{"formula": "4H-silicon carbide", "case": "Co replacing Si, 4H phase, 1×10²⁰ defects/cm³ on Si h sites, -2 charge state, spin moment 3 μ_B each, excluding scattering by free carriers", "xc": "PBEsol (partly with r2SCAN force constants) + T-matrix and Boltzmann transport", "remark": "the same calculation in r2SCAN missed its lab check on dopants that give free carriers; leaves out scattering by the defect's spin or reorientation; from a small supercell, whose images affect the defect strongly", "average phonon-defect scattering rate at 2 THz due to the mass difference only [ns⁻¹]": 0.11, "average phonon-defect scattering rate at 3 THz due to the mass difference only [ns⁻¹]": 0.66, "average phonon-defect scattering rate at 4 THz due to the mass difference only [ns⁻¹]": 2.8, "average phonon-defect scattering rate at 6 THz due to the mass difference only [ns⁻¹]": 42, "average phonon-defect scattering rate at 8 THz due to the mass difference only [ns⁻¹]": 90, "average phonon-defect scattering rate at 12 THz due to the mass difference only [ns⁻¹]": 43}